Computed values

Compound & System & Theory & Remark & Activation energy (E_a) relative to the adsorbed reactant state [eV] \\
\hline
reaction Ir(C2H4)2(Cp)* → Ir(C2H4)2* + (Cp)* on Ir(211) & - & rev-vdW-DF2 & this method missed its lab check; an adsorbate's ring lies on the surface, and has nearly left its metal; the saddle has no imaginary mode on a rigid slab; it probably has a faster way to split & 0.01 \\
RuCl2(CO)3* → RuCl2(CO)2* + CO* on Ru(0001) precovered with 13.8 Al atoms/nm² & simulation cell of 1.02 nm² in the surface plane & optB88-vdW//rev-vdW-DF2 & the same calculation in rev-vdW-DF2 missed its lab check on clean surfaces' barriers; an adsorbed state may be short-lived; it may split as it lands; the surface itself rearranges; only an estimate, as no saddle converged & 1.26 \\